When CoNbTi$_{3}$ (space group C2/m, monoclinic) is calculated with r²SCAN, the 3d-projected electron count per Ti site in the occupied bands is 2.9, the band center ε_3d − E$_{F}$ of occupied Ti states is -1.60 eV, the 4d-projected electron count per Nb site in the occupied bands is 4.5, the band center ε_4d − E$_{F}$ of occupied Nb states is -1.78 eV, the 3d-projected electron count per Co site in the occupied bands is 7.8 and the band center ε_3d − E$_{F}$ of occupied Co states is -2.47 eV.
When GaV$_{2}$N MAX phase is calculated with r²SCAN, the 2p-projected electron count per N site in the occupied bands is 4.1 and the band center ε_2p − E$_{F}$ of occupied N states is -6.38 eV.
We ran r2SCAN+rVV10 on AlLaBaSe$_{4}$ (space group P2$_{1}$/m, monoclinic) and found that its 5p-projected electron count per Ba site in the occupied bands is 6.0, its DOS-weighted average of E − E$_{VBM}$ over occupied Ba 5p states is -12.92 eV, its 5d-projected electron count per La site in the occupied bands is 1.7, its 4f-projected electron count per La site in the occupied bands is 0.2, its DOS-weighted average of E − E$_{VBM}$ over occupied La 4f states is -1.47 eV and its 3p-projected electron count per Al site in the occupied bands is 1.8.
We ran r2SCAN+rVV10 on C13H9F4I2NOS (space group P21) and found that its 2p-projected electron count per F site in the occupied bands is 5.2 and its DOS-weighted average of E − E$_{VBM}$ over occupied F 2p states is -6.52 eV.
We ran r²SCAN on SmLiGe$_{2}$ (space group Pnma, orthorhombic) and found that its 5d-projected electron count per Sm site in the occupied bands is 2.2, its band center ε_5d − E$_{F}$ of occupied Sm states is -2.57 eV, its 4s-projected electron count per Ge site in the occupied bands is 1.4, its band center ε_4s − E$_{F}$ of occupied Ge states is -8.95 eV, its 4p-projected electron count per Ge site in the occupied bands is 3.0 and its band center ε_4p − E$_{F}$ of occupied Ge states is -3.03 eV.
When AuHf$_{4}$SiC$_{2}$ (space group P$\bar{6}$m2, hexagonal) is calculated with r²SCAN, the 2p-projected electron count per C site in the occupied bands is 3.3 and the band center ε_2p − E$_{F}$ of occupied C states is -3.53 eV.
We ran r²SCAN on Cu2SmGe2 (space group I4/mmm) and found that its 5d-projected electron count per Sm site in the occupied bands is 2.3, its band center ε_5d − E$_{F}$ of occupied Sm states is -2.78 eV, its 3d-projected electron count per Cu site in the occupied bands is 9.7, its band center ε_3d − E$_{F}$ of occupied Cu states is -3.58 eV, its 4s-projected electron count per Ge site in the occupied bands is 1.4 and its band center ε_4s − E$_{F}$ of occupied Ge states is -9.29 eV.
We ran r²SCAN on Ti$_{3}$CSb (space group Cmcm, orthorhombic) and found that its 3d-projected electron count per Ti site in the occupied bands is 2.9, its band center ε_3d − E$_{F}$ of occupied Ti states is -2.07 eV, its 2p-projected electron count per C site in the occupied bands is 3.4, its band center ε_2p − E$_{F}$ of occupied C states is -3.56 eV, its 5s-projected electron count per Sb site in the occupied bands is 1.5 and its band center ε_5s − E$_{F}$ of occupied Sb states is -10.53 eV.
We ran r²SCAN on CsCm(SeO$_{4}$)$_{2}$ (space group P$\bar{3}$, trigonal) and found that its 5p-projected electron count per Cs site in the occupied bands is 6.0, its DOS-weighted average of E − E$_{VBM}$ over occupied Cs 5p states is -5.94 eV, its per-atom curium 6d orbital population (occupied states) is 1.1, its ε_6d − E$_{VBM}$ (Cm, occupied states) is -3.79 eV, its per-atom curium 5f orbital population (occupied states) is 7.1 and its ε_5f − E$_{VBM}$ (Cm, occupied states) is -0.59 eV.
When NdTe$_{2}$ (space group P4/nmm, tetragonal) is calculated with r2SCAN+rVV10, the 5d-projected electron count per Nd site in the occupied bands is 2.0, the 5s-projected electron count per Te site in the occupied bands is 1.8, the band center ε_5s − E$_{F}$ of occupied Te states is -11.52 eV, the 5p-projected electron count per Te site in the occupied bands is 4.4 and the band center ε_5p − E$_{F}$ of occupied Te states is -3.17 eV.
We ran r2SCAN+U on PuKRb$_{2}$O$_{5}$ (space group Immm, orthorhombic) and found that its 4p-projected electron count per Rb site in the occupied bands is 5.9, its DOS-weighted average of E − E$_{VBM}$ over occupied Rb 4p states is -9.76 eV, its 3p-projected electron count per K site in the occupied bands is 6.0, its DOS-weighted average of E − E$_{VBM}$ over occupied K 3p states is -12.47 eV, its 6d-projected electron count per Pu site in the occupied bands is 1.7 and its DOS-weighted average of E − E$_{VBM}$ over occupied Pu 6d states is -3.09 eV.
We ran r²SCAN on Ti2Mo3Si3 (space group Ibam) and found that its 3d-projected electron count per Ti site in the occupied bands is 3.0, its band center ε_3d − E$_{F}$ of occupied Ti states is -1.94 eV, its 4d-projected electron count per Mo site in the occupied bands is 5.4, its band center ε_4d − E$_{F}$ of occupied Mo states is -2.72 eV, its 3p-projected electron count per Si site in the occupied bands is 2.9 and its band center ε_3p − E$_{F}$ of occupied Si states is -3.81 eV.
When Ga$_{2}$Rb$_{2}$Sb$_{2}$O$_{7}$ (space group P$\bar{3}$m1, trigonal) is calculated with r²SCAN, the 4p-projected electron count per Rb site in the occupied bands is 6.0, the DOS-weighted average of E − E$_{VBM}$ over occupied Rb 4p states is -8.98 eV, the 4s-projected electron count per Ga site in the occupied bands is 0.5, the DOS-weighted average of E − E$_{VBM}$ over occupied Ga 4s states is -5.47 eV, the 4p-projected electron count per Ga site in the occupied bands is 0.8 and the DOS-weighted average of E − E$_{VBM}$ over occupied Ga 4p states is -3.09 eV.
We ran r²SCAN on La5O4(TeO3)2Cl3 (space group C2/m) and found that its 5p-projected electron count per Te site in the occupied bands is 1.9, its DOS-weighted average of E − E$_{VBM}$ over occupied Te 5p states is -4.12 eV, its 3p-projected electron count per Cl site in the occupied bands is 5.5, its DOS-weighted average of E − E$_{VBM}$ over occupied Cl 3p states is -1.46 eV, its 2p-projected electron count per O site in the occupied bands is 4.8 and its DOS-weighted average of E − E$_{VBM}$ over occupied O 2p states is -1.79 eV.
When BiAu$_{2}$Pd$_{9}$ (space group P4/mmm, tetragonal) is calculated with r²SCAN, the 4d-projected electron count per Pd site in the occupied bands is 9.3, the band center ε_4d − E$_{F}$ of occupied Pd states is -2.36 eV, the 5d-projected electron count per Au site in the occupied bands is 9.7, the band center ε_5d − E$_{F}$ of occupied Au states is -3.99 eV, the 6s-projected electron count per Bi site in the occupied bands is 1.7 and the band center ε_6s − E$_{F}$ of occupied Bi states is -11.34 eV.
When Ba$_{8}$As$_{3}$PCl$_{4}$ (space group R$\bar{3}$m, rhombohedral) is calculated with r2SCAN+rVV10, the 5p-projected electron count per Ba site in the occupied bands is 6.0, the DOS-weighted average of E − E$_{VBM}$ over occupied Ba 5p states is -12.87 eV, the 4s-projected electron count per As site in the occupied bands is 1.8, the DOS-weighted average of E − E$_{VBM}$ over occupied As 4s states is -8.28 eV, the 4p-projected electron count per As site in the occupied bands is 5.0 and the DOS-weighted average of E − E$_{VBM}$ over occupied As 4p states is -0.36 eV.